DFT results

r²SCAN run on trinickel silicide (Pm3̄m, No. 221), interstitial Cl, most favorable position, Cl 6-fold coordinated by Ni finished: shortest Cl-Ni distance = 1.99 Å, distance of Cl from the nearest ideal Ni site = 1.47 Å